Calculated properties

AlInGa2O6 [P-3m1] by DFT (r2SCAN) -> calculated E_gap 2.8 eV
TaCrC2 [P4/mmm] by DFT (r2SCAN) -> bulk modulus B0 288 GPa
MoSSe, sheet, +3% biaxial strain in its plane by DFT (r2SCAN) -> directional harmonic mean hole mass ⟨1/mh*⟩⁻¹ 1.726 m_e, strain energy 26.03 meV atom⁻¹, mean in-plane stress (σxx + σyy)/2 (negative in compression) 4.293 N/m
Li2NbO6Ta [R-3] by DFT (LDA) -> calculated E_gap 2.7 eV
Ge2O8PbSi [P3m1] by AM05 -> calculated minimum direct band gap 0.624 eV
HfO4Zr [Pc], -0.8% (001) biaxial strain by DFT-PBEsol -> directional harmonic mean hole mass ⟨1/mh*⟩⁻¹ 1.942 m_e, strain energy 2.021 meV atom⁻¹, mean in-plane stress (negative in compression) -3.336 GPa
AgBiF4 [R-3m] by DFT (LDA) -> total (electronic + ionic) dielectric constant 16
Ba2LiNaSb2 [P-62m] by PBE+D3(BJ) -> atomic volume 33 Å^3/atom
Pb3S2Se [I4/mmm], +1% (001) biaxial strain by HSE06@PBE -> calculated minimum direct band gap 0.611 eV
BiLiO2 [P4mm] by PBE+D3(BJ) -> crystallographic density Dx 7.433 g/cm^3, mean nearest-neighbour distance 2.051 angstrom, cell length a 3.939 angstrom, lattice constant c 3.571 angstrom, average nearest-neighbor distance at the 4-coordinate Li site 1.988 angstrom
MoSeTe [P63mc] by optB88-vdW (remark: without LO-TO splitting) -> highest Γ-point phonon frequency 305 cm-1
AsInNi2 [Pmn21] by MACE-MPA-0 (machine-learned potential) -> atomic volume 15 Å^3/atom